Computed values

We ran SevenNet-0 (machine-learned potential) on Sn$_{2}$Ge$_{3}$Si$_{3}$ (R3m, no. 160) and found that its ΔH$_{f}$ is 0.08 eV atom⁻¹.
When AgMnInTe$_{3}$ (P1, no. 1) is calculated with DFT-PBEsol, the ΔH$_{f}$ is -0.12 eV atom⁻¹.
When VIrO$_{4}$ (Cmmm, no. 65) is calculated with mBEEF, the ΔH$_{f}$ is -1.70 eV atom⁻¹.
We ran PET-MAD-S 1.6+D3(BJ) (machine-learned potential) on Na$_{8}$Se$_{3}$S (Pm$\bar{3}$m, no. 221) and found that its ΔH$_{f}$ is -1.31 eV atom⁻¹.
We ran DFT-HSE06 on Sr2Zn2In2Cd3Ga (C2) and found that its ΔH$_{f}$ is -0.30 eV atom⁻¹.
We ran DFT (LDA) on In$_{3}$Ga$_{4}$P$_{7}$ (R3m, no. 160) (remark: doubtful: it includes the strain energy of another functional's geometry) and found that its ΔH$_{f}$ is -0.29 eV atom⁻¹.
When CsTlHfF6 (P312) is calculated with AM05 (remark: doubtful: it includes the strain energy of another functional's geometry), the ΔH$_{f}$ is -3.17 eV atom⁻¹.
We ran DFT-r2SCAN on Al2GeSe (I-42d) and found that its ΔH$_{f}$ is -0.44 eV atom⁻¹.
We ran DFT-PBEsol on Mg$_{2}$Hg$_{2}$TeSe$_{3}$ (Fmm2, no. 42) and found that its ΔH$_{f}$ is -0.63 eV atom⁻¹.
When LaCdAsO (P4/nmm, no. 129) is calculated with r2SCAN+rVV10, the ΔH$_{f}$ is -2.04 eV atom⁻¹.
We ran vdW-DF3-opt2 on CaTi$_{2}$Ga$_{4}$ (I4/mmm, no. 139) and found that its ΔH$_{f}$ is -0.47 eV atom⁻¹.
We ran PET-OMat-S (machine-learned potential) on SrLiIn$_{4}$Pd$_{2}$ (Immm, no. 71) and found that its ΔH$_{f}$ is -0.53 eV atom⁻¹.
We ran SCAN on MgPdCuSi (F$\bar{4}$3m, no. 216) and found that its ΔH$_{f}$ is -0.38 eV atom⁻¹.
We ran DFT-HSE06 on K$_{2}$AgLiTeSe (I2$_{1}$2$_{1}$2$_{1}$, no. 24) and found that its ΔH$_{f}$ is -1.01 eV atom⁻¹.
We ran vdW-DF3-opt1 on PtRhIn$_{2}$ (P4/mmm, no. 123) and found that its ΔH$_{f}$ is -0.40 eV atom⁻¹.
We ran DFT (LDA) on CsRbAuI (F$\bar{4}$3m, no. 216) (remark: doubtful: it includes the strain energy of another functional's geometry) and found that its ΔH$_{f}$ is -0.91 eV atom⁻¹.
When La2RhGe (Amm2) is calculated with optB88-vdW, the ΔH$_{f}$ is -0.83 eV atom⁻¹.
We ran r2SCAN+rVV10 on Pd$_{2}$NiAl$_{3}$ (P4/mmm, no. 123) and found that its ΔH$_{f}$ is -0.81 eV atom⁻¹.
When ZnCdAt$_{4}$ (I$\bar{4}$, no. 82) ((1+1) SL) is calculated with PBEsol+SOC (remark: doubtful: it includes the strain energy of another functional's geometry), the ΔH$_{f}$ is -0.27 eV atom⁻¹.
We ran BEEF-vdW on LiScAlBiO$_{6}$ (R3, no. 146) and found that its ΔH$_{f}$ is -2.24 eV atom⁻¹.
When Ba$_{3}$Mg$_{2}$ (P$\bar{3}$m1, no. 164) is calculated with WC, the ΔH$_{f}$ is 0.10 eV atom⁻¹.
We ran DFT-PBEsol on Ba2AgCuS4 (P4/mmm) and found that its ΔH$_{f}$ is -1.11 eV atom⁻¹.
When B11 TiAu (P4/nmm) is calculated with TM, the ΔH$_{f}$ is -0.42 eV atom⁻¹.
When AgBiSeF$_{2}$ (Cmcm, no. 63) is calculated with DFT-r2SCAN, the ΔH$_{f}$ is -1.40 eV atom⁻¹.
We ran r2SCAN+SOC on Cs$_{4}$TlCl$_{5}$ (I4, no. 79) and found that its ΔH$_{f}$ is -2.01 eV atom⁻¹.
When SrMgO$_{4}$ (C2, no. 5) is calculated with r2SCAN+rVV10 (remark: doubtful: it includes the strain energy of another functional's geometry), the ΔH$_{f}$ is -1.93 eV atom⁻¹.
When ZrAuIn (P$\bar{6}$m2, no. 187) is calculated with PET-OMAD-S (machine-learned potential), the ΔH$_{f}$ is -0.46 eV atom⁻¹.
When InGaAlBSb$_{4}$ (Pm, no. 6) is calculated with DFT-PBEsol, the ΔH$_{f}$ is 0.16 eV atom⁻¹.
When In$_{2}$AlBSb$_{4}$ (Amm2, no. 38) is calculated with DFT-r2SCAN, the ΔH$_{f}$ is 0.06 eV atom⁻¹.
When CdSn$_{4}$SeTe$_{4}$ (I4mm, no. 107) is calculated with DFT-HSE06, the ΔH$_{f}$ is -0.31 eV atom⁻¹.
When WRuIr$_{2}$ (P4/mmm, no. 123) is calculated with DFT-PBEsol, the ΔH$_{f}$ is -0.28 eV atom⁻¹.
We ran DFT-HSE06 on Ba$_{2}$Au (R$\bar{3}$m, no. 166) (remark: doubtful: it includes the strain energy of another functional's geometry) and found that its ΔH$_{f}$ is -0.49 eV atom⁻¹.